[r2SCAN-D4//ωB97X-D3(BJ)] gaseous SiClBrI, name: bromochloroiodosilyl radical (remark: not checked against measurements): vertical ionization potential = 8.57 eV, EA (vertical) = 1.95 eV, electron affinity E(optimized neutral) − E(optimized anion) = 2.91 eV, vertical detachment energy of the anion = 3.51 eV
[harmonic transition-state theory on r2SCAN+rVV10//rev-vdW-DF2] PF2* → PF* + F* on Co(0001) (remark: the same calculation in rev-vdW-DF2 missed its lab check on barriers): log10(k_1/s⁻¹), forward step, T = 200 °C = 2.3, log10(k_1/s⁻¹), forward step, T = 300 °C = 4.2, log10(k_1/s⁻¹), forward step, T = 400 °C = 5.5, log10 of the backward rate constant in site⁻¹ s⁻¹ at 300 °C and unit coverages = 2.6
[r2SCAN with semicore states] In-Ga-Zn oxide (amorphous, 2:1:2 metal atomic ratio), O atom (bonded to 3 In and 1 Ga at 2.14 to 2.28 Å), quenched structure 4, no defects (remark: such values missed their lab check; a learned potential made the glass): nuclear quadrupole coupling constant C_Q of ¹⁷O = 3.03 MHz
[HSE] w-AlN with 16.7% In on the cation sublattice, ordered as complete columns parallel to c, σ = 0, Al40In8N48 supercell, monodomain (remark: not checked against measurements): piezoelectric stress coefficient e33 = 1.43 C/m², piezoelectric stress coefficient e31 = -0.60 C/m², piezoelectric stress coefficient e15 = -0.35 C/m², effective e31 of a clamped film = -1.02 C/m²
[r²SCAN] amorphous In-Zn-O with In:Zn = 1:3, O atom (bonded to 4 Zn; 2.62 Å from the defect) at interstitial H (charge -1; as H on metal; nearest metals Zn at 1.7 Å, Zn at 1.7 Å, In at 2.6 Å, Zn at 2.8 Å and Zn at 3.0 Å) (remark: such values missed their lab check; a learned potential made the glass; usually not the lowest form at this charge; includes a lasting rearrangement of the glass): nuclear quadrupole coupling constant C_Q of ¹⁷O = 3.02 MHz, η (EFG) = 0.59
[HSE06 (partly with r2SCAN force constants) + T-matrix and Boltzmann transport] alpha-Al2O3 (space group R-3c), substitutional sodium impurity at the aluminum site, q = -2, n_def = 1 × 10²⁰ cm⁻³, no scattering by free carriers (remark: the same calculation in r2SCAN missed its lab check on dopants that give free carriers): mode-averaged phonon scattering rate at 2 THz due solely to defect-induced mass disorder = 0.0016 ns⁻¹, mode-averaged phonon scattering rate at 3 THz due solely to defect-induced mass disorder = 0.0086 ns⁻¹, mode-averaged phonon scattering rate at 4 THz due solely to defect-induced mass disorder = 0.030 ns⁻¹, mode-averaged phonon scattering rate at 6 THz due solely to defect-induced mass disorder = 0.22 ns⁻¹, mode-averaged phonon scattering rate at 8 THz due solely to defect-induced mass disorder = 1.3 ns⁻¹, mode-averaged phonon scattering rate at 12 THz due solely to defect-induced mass disorder = 2.4 ns⁻¹
[GGA-PBEsol] B3-type Al0.75Sc0.25N with Y at 4.17% cation-site occupancy, zero external stress, random alloy modelled by one Al34Sc12Y2N48 SQS (remark: not checked against measurements): ΔE relative to wurtzite = 107.2 meV per formula unit
[r2SCAN+rVV10//rev-vdW-DF2] reaction AlH(N(CH3)2)* → Al(N(CH3)2)* + H* on Al-terminated θ-CuAl2(001) (remark: the same calculation in rev-vdW-DF2 missed its lab check): activation energy from the adsorbed reactant = 1.04 eV
[RPBE//rev-vdW-DF2] surface reaction H2O(ads) + Cl(ads) → HCl(ads) + OH(ads) on Rh(211) (remark: freeing the products takes more than this barrier; a reactant or product has no intact minimum): activation energy E_a (reference: reactants adsorbed separately) = 1.22 eV
[r²SCAN] Si0.5Ge0.5(100)-2×1 passivated with one chlorine atom per dimer atom, recoil ejection of GeCl from the surface, kick 25° from the outward normal at a random open azimuth to the group GeCl as a whole, which has 2 Ge-Ge and 1 Ge-Si bonds to the surface and whose Ge lies 2.05 Å below the highest atom, 1.22 nm² cell at 0 K (remark: not checked against measurements): unrelaxed removal energy of neutral GeCl (all atoms fixed) = 5.07 eV
[PBE0-D3(BJ)//ωB97X-D3(BJ)] the gas-phase ligand exchange InCl3 + AlI3 → InCl2I + AlClI2 (remark: not checked against measurements): enthalpy of reaction at 298 K = -39.0 kJ mol⁻¹
[r2SCAN+rVV10] clean amorphous InGaZnO4 surface, Mg atom (bonded to 2 C, and to 2 O of the surface) of intact adsorbed MgCp2, areal coverage of 0.86 per square nanometer (remark: one small patch, and a learned potential made the glass; partly dissociated, with a bond stretched by over 18%; at best metastable, as a reacted form is lower): shortest Mg-C bond distance = 2.28 Å, longest Mg–C bond length = 2.40 Å, shortest Mg–O_surf bond distance = 1.93 Å, d_max(Mg–O_surf) = 1.99 Å, z coordinate relative to the highest non-hydrogen atom of the slab without adsorbate = 0.2 Å